First-principles data

tantalum disulfide, two-dimensional crystal, two layers, turned 180°, S over S | r2SCAN+D3(BJ) | electron work function 5.13 eV
trigonal HfTiSe₂TeS (P3m1, trigonal), 1 + 1 superlattice | r2SCAN+D3(BJ) | ΔEf -1.40 eV/atom